Calculated properties

Crystal, Theory, Remark, Forward reaction barrier relative to the local minimum directly before the TS [eV], ETS − E(local minimum just after the TS) [eV]
the reaction CH2CCH(CH2)O* + O* → CH2CH(O)CCH* + OH* on Ir(100), non-spin-polarized r2SCAN+rVV10//rev-vdW-DF2 in VASP, the same calculation in rev-vdW-DF2 missed its lab check; these minima needn't be the lowest, 0.707, 0.211